At the r2SCAN+rVV10 level, Bi$_6$NdSr (space group #225) shows an E$_{form}$ of -0.52 eV atom⁻¹. At the derived from G₀W₀@r2SCAN level, GaIO$_3$Ti (space group #148) shows a one-shot GW band gap of 3.82 eV. At the HSE06 hybrid DFT level, Br$_3$CuH$_8$N$_2$ (space group #62) shows a theoretical bandgap of 3.56 eV. At the r2SCAN+rVV10 with independent particles and HSE06's gap level, CsSn2Cl5 (space group I4/mcm) shows a high-frequency dielectric constant ε$_∞$ in the independent-particle approximation of 4.06, an Abbe number of 17.0, a difference in optical absorption threshold between polarizations of 0.89 eV and an α(589 nm) of 0.00 per μm.